{"compound": "TaNbC2", "space_group": "R3m", "system": "(11-20) slab, thickness t = 6.2 Å", "method": "DFT-r2SCAN", "calculated electronic band gap [eV]": 0.00}
{"compound": "CsLaIn2Br6", "space_group": "R3", "system": "neutral In-site vacancy (VIn) (site 1 of 2), 30 atoms per supercell", "method": "DFT (LDA)", "remark": "doubtful", "total spin magnetic moment of the cell [μB]": 0.000, "maximum local spin moment [μB]": 0.000}
{"compound": "Ca3Mg2AgTl6Al3", "space_group": "F222", "method": "DFT-r2SCAN", "average distance d_avg from Ag to the 8 nearest atoms [angstrom]": 2.978}
{"compound": "MgPd5Zn2", "space_group": "I4/mmm", "system": "(100) surface, 10.2 Å film", "method": "DFT-HSE06", "N(E) within ~0.2 eV of EF [states/eV per atom]": 0.152}
{"compound": "HfRhAs", "space_group": "P-62m", "system": "(10-10) slab, thickness t = 22.9 Å", "method": "DFT-r2SCAN", "E_surf [J/m^2]": 1.95}
{"compound": "Nb3Ge2", "space_group": "P4/mbm", "system": "neutral Ge-on-Nb antisite (6-fold site), 30-atom cell", "method": "DFT-HSE06", "N(E) within ~0.4 eV of EF [states/eV per atom]": 0.392}
{"compound": "YCu3Se3", "space_group": "R-3", "system": "Ni substituting for Cu, 1 in 12", "method": "DFT-r2SCAN", "a-axis lattice constant [angstrom]": 6.934, "lattice parameter c [angstrom]": 19.82, "mean dopant–neighbour distance over the 7 closest atoms [angstrom]": 2.621, "change in average atomic volume [%]": -0.362}
{"compound": "TaMo4Si3", "space_group": "C2/c", "system": "neutral Si-site vacancy (VSi) (next to 8 Mo and 2 Si), pure-element reservoirs, 32-atom supercell", "method": "r2SCAN+SOC", "remark": "doubtful: it includes the strain energy of another functional's geometry", "formation energy E_f [eV]": 2.45}
{"compound": "SrHN", "space_group": "I4mm", "system": "(110) slab, thickness t = 15.9 Å", "method": "DFT-PBEsol", "ionization energy [eV]": 2.40}
{"compound": "cinnabar-type CdTe", "experimental value": "CdTe (phase not stated): band gap 1.5 eV (bulk crystal)", "method": "DFT-HSE06", "calculated widest DOS gap near the Fermi level EF [eV]": 0.884, "calculated HOMO-LUMO gap [eV]": 0.884}
{"compound": "wurtzite SiC", "system": "Se-for-Si substitution (SeSi), site fraction 1/18", "method": "DFT-PBEsol", "ΔE_sub [eV]": 5.89}
{"compound": "Co2Ni2GeSi3", "space_group": "Fmm2", "system": "(110) slab, thickness t = 8.8 Å", "method": "HISS", "remark": "doubtful", "degree of spin polarisation around EF [%]": 23.36}